Crystal, Symmetry, Method, Remark, Formation energy [eV/atom]
CoRh, Amm2, AM05, doubtful: it includes the strain energy of another functional's geometry, 0.1